Within transition-state theory on HSE06-D3(BJ)//r2SCAN+rVV10, the etch step (*O)2SiF2 + HF(g) → (*O)SiF3 + *OH (HF breaking the Si-O back bond, with a neighbouring group of the surface as the proton's relay; once the site has reacted with 1 HF) on a-SiO2, surface OH number density = 4.1 per nm² (Si site with initial d(Si–F) = 1.57, 1.58 Å and d(Si–O) = 1.59, 1.61 Å, 1.45 nm² supercell) (remark: r2SCAN+rVV10 missed its lab check on barriers; a lower path may exist; one patch of a glass that a learned potential made; one site of one small amorphous model; the surface is metastable, as it has a lower form) is found to have a log10 of the reaction rate per free site (s⁻¹) from the gas at 1 Torr and 25 °C of -22.7, a log10 of the reaction rate per free site (s⁻¹) from the gas at 1 Torr and 250 °C of -11.8, a log10 of the reaction rate per free site (s⁻¹) from the gas at 1 Torr and 600 °C of -5.9, a log10 of the first-order rate constant in s⁻¹ for reaction of the adsorbed reactant at 25 °C of -22.1, a log10 of the first-order rate constant in s⁻¹ for reaction of the adsorbed reactant at 250 °C of -7.1 and a log10 of the first-order rate constant in s⁻¹ for reaction of the adsorbed reactant at 600 °C of 0.8.
The etch step (*Si)SiH2Cl + HF(g) → *SiH + SiH2ClF(g) (HF breaking the last Si-Si back bond) on Si(111), with one H on each top Si atom (1.15 nm² cell) was studied in transition-state theory on HSE06-D3(BJ)//r2SCAN+rVV10 (remark: r2SCAN+rVV10 missed its lab check on barriers), where its log10 of the reaction rate per free site (s⁻¹) from the gas at 1 Torr and 25 °C equals -20.5, its log10 of the reaction rate per free site (s⁻¹) from the gas at 1 Torr and 250 °C equals -10.6, its log10 of the reaction rate per free site (s⁻¹) from the gas at 1 Torr and 600 °C equals -5.2, its log10 of the first-order rate constant in s⁻¹ for reaction of the adsorbed reactant at 25 °C equals -14.6 and its log10 of the first-order rate constant in s⁻¹ for reaction of the adsorbed reactant at 250 °C equals -3.4.